{"compound": "Sc3CoAl5", "space_group": "Amm2, no. 38", "method": "r2SCAN", "DOS at EF [per eV per atom]": 0.46}
{"compound": "LiUTiS4", "space_group": "Imma, no. 74", "method": "r2SCAN", "DOS at EF [per eV per atom]": 0.47}
{"compound": "Au5Zn4", "space_group": "Immm, no. 71", "method": "r2SCAN", "DOS at EF [per eV per atom]": 0.25}
{"compound": "Pt9Ga3B4", "space_group": "P-62c, no. 190", "method": "r2SCAN", "DOS at EF [per eV per atom]": 0.28}
{"compound": "Zr5CAs3", "space_group": "P63/mcm, no. 193", "method": "r2SCAN", "DOS at EF [per eV per atom]": 0.56}
{"compound": "Ti2V4C3P3", "space_group": "C2/c, no. 15", "method": "r2SCAN", "DOS at EF [per eV per atom]": 0.32}
{"compound": "LaYAs", "space_group": "I4/mmm, no. 139", "method": "r²SCAN+rVV10", "DOS at EF [per eV per atom]": 0.69}
{"compound": "V4CrRu3", "space_group": "Pmmm, no. 47", "method": "r2SCAN", "DOS at EF [per eV per atom]": 0.80}
{"compound": "La3Ni2Ga7", "space_group": "R-3m, no. 166", "method": "r2SCAN", "DOS at EF [per eV per atom]": 0.45}
{"compound": "Co3Ni2Rh2", "space_group": "C2/m, no. 12", "method": "r2SCAN", "DOS at EF [per eV per atom]": 0.98}
{"compound": "YIr4In", "space_group": "F-43m, no. 216", "method": "r2SCAN", "DOS at EF [per eV per atom]": 0.96}
{"compound": "K3Hg2", "space_group": "Immm, no. 71", "method": "r2SCAN", "DOS at EF [per eV per atom]": 0.62}
{"compound": "Nb3VC2P2", "space_group": "P3m1, no. 156", "method": "r2SCAN", "DOS at EF [per eV per atom]": 0.36}
{"compound": "Mg5AuIn", "space_group": "P4/mmm, no. 123", "method": "r2SCAN", "DOS at EF [per eV per atom]": 0.31}
{"compound": "Cr2Co3Ir3", "space_group": "Pm", "method": "r2SCAN", "DOS at EF [per eV per atom]": 0.61}
{"compound": "MgNiBi", "space_group": "P4/nmm, no. 129", "method": "r2SCAN", "DOS at EF [per eV per atom]": 0.46}
{"compound": "heazlewoodite-type trinickel diselenide", "method": "r2SCAN", "DOS at EF [per eV per atom]": 0.43}
{"compound": "Hf4CoCu3", "space_group": "Pmm2, no. 25", "method": "r2SCAN", "DOS at EF [per eV per atom]": 0.72}
{"compound": "Y2Ir3CuAl4", "space_group": "P-4m2", "method": "r2SCAN", "DOS at EF [per eV per atom]": 0.57}
{"compound": "Ti5AlSb3", "space_group": "P63/mcm, no. 193", "method": "r2SCAN", "DOS at EF [per eV per atom]": 0.59}
{"compound": "Y2PdZn4Ga3", "space_group": "P-4m2, no. 115", "method": "r2SCAN", "DOS at EF [per eV per atom]": 0.42}
{"compound": "CuFeSe4", "space_group": "P21/c, no. 14", "method": "r2SCAN", "DOS at EF [per eV per atom]": 0.48}
{"compound": "EuZn13", "space_group": "Fm-3c, no. 226", "method": "r2SCAN", "DOS at EF [per eV per atom]": 0.16}
{"compound": "Sr2Ir3PdSn4", "space_group": "P-4m2, no. 115", "method": "r2SCAN", "DOS at EF [per eV per atom]": 0.66}